Simulation summary

According to GGA-PBEsol, Si substituting for C in Nb5C2N3 in P-6m2 (1 in 8) has a substitution energy of 3.05 eV. At the MACE-MPA-0 (machine-learned potential) level, a Sr(K) center in KO3Pd2 in R-3m (1 of 8 replaced) shows a substitution energy of -1.97 eV. According to GGA-PBE, a Zn(Ga) center (next to 4 As) in AsGaInP in P3m1 (1 of 9 replaced) (remark: doubtful: it includes the strain energy of another functional's geometry) has a substitution energy of 0.86 eV. According to rVV10, Cl substituting for S (next to 1 Mo and 2 W) in TaWMo2S8 in Pmm2 (1 in 16) has a substitution energy of 0.71 eV.